Ti₃VC₂P₂ (P3̄m1) by PET-MAD-S 1.6 (machine-learned potential) → volume 12.1 Å³ per atom
potassium vanadium aluminum oxide K₂V₂Al₂O₇ (Cm) by r2SCAN → magnetic moment 0.31 μB per atom
C₆H₁₂N₂Te₄ (P1̄) by rMGGAC → calculated band gap 1.13 eV
ScHfIn₄ intermetallic (F4̄3m) by PBEsol → lowest optical phonon at the zone centre (negative if imaginary) -52.43 cm⁻¹, reflectance at 589 nm 65.06 %, extinction coefficient at 589 nm 4.515, refractive index at 193 nm 0.585, extinction coefficient at 193 nm 2.400
Pt₂AgCu₂ intermetallic (I4mm), using the Co₂AgCu₂ cell parameters by SCAN+rVV10 → density of states within about 0.2 eV of the Fermi level 0.623 states/eV per atom
Zn₄TeSSe₂ (Cm), +1.2% uniaxial deformation along [010] by r2SCAN → longest distance from Se to its first shell of neighbours 2.509 Å, mean transverse strain -0.341 %
Pb₄GeSe₅ (I4) by optB88-vdW → electron effective mass 0.30 electron masses
Sn₄SSe₂Te (R3m) by PET-MAD-S 1.6 (machine-learned potential) → volume 28.4 Å³ per atom
Hg₃Zn₃S₄Se₂ (P3m1), -1.5% uniaxial deformation along [112̄0] by SOGGA11 → calculated band gap 0.67 eV
Zn₅Ir₆Al intermetallic (Immm) by PET-OMat-S (machine-learned potential) → formation energy -0.28 eV per atom
Pb2NiF6 (P-3m1) by PBEsol (remark: doubtful) → hole mass (harmonic mean over directions) 7.690 m_e
Zr3Co2Cu (P4/mmm) by vdW-DF-cx → density of states within about 0.2 eV of the Fermi level 0.984 states/eV per atom